First-principles data

MgZn7Se8 (F-43m), interstitial Ta, an ordered alloy
functional: r2SCAN meta-GGA
remark: the spin is unsure; a lower state may be missing
local magnetic moment on the Ta atom in charge state +1, within its PAW sphere: 1.22 μB